Rh3CuZn4 [Cmcm] / LDA / density of electronic states g(E) within roughly 0.4 eV on either side of the Fermi level: 0.340 states/eV per atom
ScTaN2O [Fmmm] / HSE / calculated direct band gap: 1.857 eV / direction-averaged hole mass mh (harmonic mean): 0.401 m_e
Sc5Bi [Cmmm] / r²SCAN / mass per unit volume: 4.951 g/cm3 / avg. NN distance rNN: 3.161 Å / lattice parameter along the a axis: 4.451 Å / b: 14.40 Å / unit-cell edge length c: 4.539 Å / avg. NN distance at the Sc site (12 neighbors): 3.248 Å
Fe3Cu2Co2 [C2/m] / PBEsol+SOC / magnetic moment: 1.49 μB/atom
Mn6Al5Ge [Cmmm] / r²SCAN / calculated VBM–CBM gap: 0.00 eV
RuGe [P6_3/mmc], input structure: wurtzite (B4) / vdW-DF3-opt2 (remark: doubtful: it includes the strain energy of another functional's geometry) / relative total energy (P213 phase taken as zero): 538.6 meV/atom
Ag4CuCl5 [R3m], (0001) plane strained biaxially by +1.6% / HSE / lattice parameter along the a axis: 4.189 Å / unit-cell edge length c: 51.74 Å / mass per unit volume: 4.260 g/cm3 / avg. NN distance rNN: 2.536 Å / shortest center-to-vertex distance in the Cl coordination polyhedron: 2.353 Å / longest Cl bond length in the first coordination shell: 2.614 Å
BaHfP2 [P4/nmm] / r²SCAN / density of electronic states g(E) within roughly 0.2 eV on either side of the Fermi level: 0.072 states/eV per atom
RbKPb2Bi2 [P3m1] / PET-MAD-S 1.6 (machine-learned potential) / E_form: -0.38 eV atom⁻¹
SrCu2S2 [I4/mmm] / rMGGAC / direction-averaged hole mass mh (harmonic mean): 1.445 m_e
AgBaOH [P4/nmm] / GGA-PBEsol / volume: 15.5 Å^3/atom
211 MAX phase Ta2AlC / N12 / E_form: -0.62 eV atom⁻¹